Computed values

Calculations on the surface reaction CCHCHCHC* + O* ⟶ CCHCHCC* + OH* on the Ru(10-15) slab with harmonic transition-state theory on rev-vdW-DF2 (remark: this method missed its lab check on barriers) yield a log10 of the forward rate constant in site⁻¹ s⁻¹ at 200 °C and unit coverages of -4.9, a log10 of the forward rate constant in site⁻¹ s⁻¹ at 300 °C and unit coverages of -1.7, a log10 of the forward rate constant in site⁻¹ s⁻¹ at 400 °C and unit coverages of 0.6 and a 300 °C reverse rate constant per site at unit coverages, log10(k/s⁻¹) of 2.5.
With harmonic transition-state theory on r²SCAN+rVV10//rev-vdW-DF2, we obtain for the reaction Rh(CH2CHCHCH2)(Cp)* → Rh(cyclo[CCHCHCHCH])(CH2CHCHCH2)* + H* on Rh(111) (remark: the same calculation in rev-vdW-DF2 missed its lab check on barriers; the slab's lower magnetic state isn't used) a log10 of the forward rate constant in s⁻¹ at 200 °C of 7.9, a log10 of the forward rate constant in s⁻¹ at 300 °C of 8.7, a log10 of the forward rate constant in s⁻¹ at 400 °C of 9.3, a 300 °C reverse rate constant per site at unit coverages, log10(k/s⁻¹) of -0.6 and a log10 of the reactive sticking coefficient at 300 °C of 0.0.
With harmonic transition-state theory on rev-vdW-DF2, we obtain for decomposition of adsorbed CH3OH to adsorbed CH3 and adsorbed OH on Mo(110) with 10.7 preadsorbed F atoms per nm² (1.12 nm² cell) (remark: this method missed its lab check on clean surfaces' barriers; the layer rearranges into a lower form than its reference; the layer has a lower arrangement that the search missed; counts from the reactant's rearranged layer; the top may be too high, as its layer is in a higher form than the reactant's) a log10 of the forward rate constant in s⁻¹ at 200 °C of 2.5, a log10 of the forward rate constant in s⁻¹ at 300 °C of 4.6 and a log10 of the forward rate constant in s⁻¹ at 400 °C of 6.1.
Calculations on the reaction Mo(N(CH3)2)2(NH)* + H* → Mo(N(CH3)2)(NH)* + HN(CH3)2* on Mo/N-terminated β-Mo2N(001) with harmonic transition-state theory on r²SCAN+rVV10//rev-vdW-DF2 (remark: the same calculation in rev-vdW-DF2 missed its lab check on barriers; the saddle is only one stage's, and another may be higher; DFT didn't follow the whole path) yield a log10 of the forward rate constant in site⁻¹ s⁻¹ at 200 °C and unit coverages of -7.5, a log10 of the forward rate constant in site⁻¹ s⁻¹ at 300 °C and unit coverages of -3.6, a log10 of the forward rate constant in site⁻¹ s⁻¹ at 400 °C and unit coverages of -1.0 and a 300 °C reverse rate constant per site at unit coverages, log10(k/s⁻¹) of -1.2.
Calculations on the reaction Ti(NH2)(HI)* → Ti(NH2)* + HI* on N/Ti-terminated TiN(100) with harmonic transition-state theory on r²SCAN+rVV10//rev-vdW-DF2 (remark: the same calculation in rev-vdW-DF2 missed its lab check on barriers) yield a log10 of the forward rate constant in s⁻¹ at 200 °C of 6.7, a log10 of the forward rate constant in s⁻¹ at 300 °C of 7.9 and a log10 of the forward rate constant in s⁻¹ at 400 °C of 8.8.
Calculations on the reaction EtCpH* → (EtCp)* + H* on Ni-terminated δ-Ni2Si(100) (axes b < a < c) (EtCpH: 1-ethylcyclopentadiene) with harmonic transition-state theory on optB88-vdW//rev-vdW-DF2 (remark: the same calculation in rev-vdW-DF2 missed its lab check on barriers) yield a log10 of the forward rate constant in s⁻¹ at 200 °C of 5.3, a log10 of the forward rate constant in s⁻¹ at 300 °C of 6.8, a log10 of the forward rate constant in s⁻¹ at 400 °C of 7.8, a 300 °C reverse rate constant per site at unit coverages, log10(k/s⁻¹) of 7.6 and a log10 of the reactive sticking coefficient at 300 °C of 0.0.
Calculations on OOH* → OH* + O* on Cu(111) with harmonic transition-state theory on optB88-vdW//rev-vdW-DF2 (remark: the same calculation in rev-vdW-DF2 missed its lab check on barriers) yield a log10 of the forward rate constant in s⁻¹ at 200 °C of 12.9, a log10 of the forward rate constant in s⁻¹ at 300 °C of 12.9, a log10 of the forward rate constant in s⁻¹ at 400 °C of 12.9 and a 300 °C reverse rate constant per site at unit coverages, log10(k/s⁻¹) of -9.3.
With harmonic transition-state theory on r²SCAN+rVV10//rev-vdW-DF2, we obtain for CH2CCH(a) → CH2C(a) + CH(a) on the iridium (111) surface (remark: the same calculation in rev-vdW-DF2 missed its lab check on barriers) a log10 of the forward rate constant in s⁻¹ at 200 °C of 5.4, a log10 of the forward rate constant in s⁻¹ at 300 °C of 6.8, a log10 of the forward rate constant in s⁻¹ at 400 °C of 7.7 and a 300 °C reverse rate constant per site at unit coverages, log10(k/s⁻¹) of -0.4.